First-principles data

HSE run on monoclinic SrS2 (strontium disulfide) (C2/c, monoclinic), (010) slab, thickness t = 11.2 Å finished: mean nearest-neighbor separation = 2.392 Å, film thickness measured between the outermost atomic centers = 10.07 Å, shortest interatomic distance = 2.108 Å
r²SCAN run on Sc4O5 (I4/m), neutral H interstitial, 36-atom cell finished: greatest distance moved by any host atom = 0.230 Å